Within HSE06, tetragonal AcSeBr in P4/nmm, no. 129 is found to have a computed Eg of 3.52 eV.
hexagonal NiCuAl2 in P-6m2, no. 187 was studied in GGA-PBEsol, where its ρ(300 K) equals 8.2 μΩ-cm.